Calculated properties

BaZn₂Si₂ (space group I4/mmm), (100) surface plane, thickness t = 8.9 Å; r2SCAN+SOC; work function φ: 3.12 eV